Simulation summary

r2SCAN gives the (010) surface of Sm3BCN4 (Imm2) a vacuum work function of 2.9 eV.